Calculated properties

Formula & Symmetry & Case & Functional & Remark & Result \\
\hline
YMnGe & - & (001) film, about 14 Å thick (on the ordered crystal's own axes), with La for the outermost Y & LDA (VWN) & - & net spin moment 0.66 μB/atom \\
Ga$_2$ZnY$_3$ & P$\bar{3}$m1 & neutral vacancy on the Y sublattice (V$_{Y}$) (next to 5 Ga and 3 Zn), 36-atom cell & GGA-PBEsol & - & DOS within ~0.4 eV of E$_F$ 0.641 states/eV per atom \\
ordered In$_{0.5}$Ga$_{0.125}$Al$_{0.375}$P & Cm & substitutional Sn on the Al site (Sn$_{Al}$) (site 2 of 2), 1 in 6 & BLYP & doubtful: it includes the strain energy of another functional's geometry & energy of substitution 2.60 eV \\
Mo$_4$VSi$_{10}$ & I4/mmm & - & r²SCAN+rVV10 & doubtful: it includes the strain energy of another functional's geometry & ΔH$_f$ -0.47 eV atom⁻¹ \\
Ba2Zn3In4Sn & P-4m2 & - & GGA-PBEsol & - & DOS within ~0.4 eV of E$_F$ 0.387 states/eV per atom \\
InAuPd$_2$Sc$_4$ (11$\bar{2}$0) & R$\bar{3}$m & 11.8 Å film & GGA-PBEsol & - & vacuum work function 3.73 eV \\
In6AlP4As3 & Cm & neutral In vacancy (site 5 of 6), 42-atom cell & HSE & doubtful: the moment doesn't fit the electron count, so bands are partly filled on this k-mesh & calculated E$_{LUMO}$ − E$_{HOMO}$ 0.000 eV; total spin magnetic moment of the cell 0.508 μB; largest atomic spin magnetic moment 0.329 μB \\
ordered CaIrGa$_{0.5}$Al$_{0.5}$ & C2/c & - & HSE & - & DOS within ~0.4 eV of E$_F$ 0.341 states/eV per atom \\
ordered Mg$_{1.5}$Cd$_{0.5}$SnO$_4$ & Imm2 & neutral Cd-on-Sn antisite (Cd$_{Sn}$), 28-atom cell & B1WC & doubtful: the moment doesn't fit the electron count, so bands are partly filled on this k-mesh & calculated maximum gap around the Fermi energy 1.999 eV; calculated E$_{LUMO}$ − E$_{HOMO}$ 0.000 eV; total spin magnetic moment of the cell 1.501 μB; largest atomic spin magnetic moment 0.247 μB \\
Ga$_7$P$_5$Sb$_2$ & Cm & substitutional In on the Ga site (In$_{Ga}$) (site 3 of 7), 1 in 21 & r²SCAN0 & - & calculated maximum gap around the Fermi energy 1.443 eV; calculated E$_{LUMO}$ − E$_{HOMO}$ 1.443 eV \\
CdAs$_2$ & I4$_1$22 & - & LDA & - & calculated E$_{LUMO}$ − E$_{HOMO}$ 0.181 eV \\
NaAgF2 & R-3m & (100) surface, 13.6 Å film & GGA-PBEsol & - & average nearest-neighbour interatomic distance 2.082 Å; film thickness t from the outermost nuclear positions 11.77 Å; minimum distance between any two atoms 2.030 Å \\
AlTaTiC & P$\bar{6}$m2 & neutral Ne interstitial (Ne$_{i}$), 32-atom cell & r²SCAN+D3(BJ)+SOC & - & DOS within ~0.4 eV of E$_F$ 0.306 states/eV per atom \\
HfTi5Ga6 & Immm & - & SevenNet-0 (machine-learned potential) & - & ΔH$_f$ -0.52 eV atom⁻¹ \\
ZnPtSr (010) & Pnma & 8.9 Å film & r²SCAN & doubtful & DOS within ~0.2 eV of E$_F$ 0.371 states/eV per atom \\
Pd2Ni & I4/mmm & (100) surface, 4.1 Å film & GGA-PBEsol & - & vacuum work function 4.78 eV \\